Calculated properties

thermal ALD of Rh on Rh(100) from Rh(cod)Cp, then O3, then H2 (doses: 10 Pa for 2 s then 100 Pa for 10 s then 100 Pa for 10 s, with 5 s purges, cod: 1,5-cyclooctadiene) was studied in a mean-field microkinetic model on r2SCAN+rVV10//rev-vdW-DF2 (worse than guessing on published processes) (remark: this model missed its lab check; the model has no sink for the precursor's carbon, so any that stays limits growth; saturation is unsure, as dense layers rebuild the surface; no growth of Rh; that may be false, as this functional puts deposition too far uphill), where its net areal density of Rh atoms added per cycle at 100 °C equals 0.00 atoms/nm².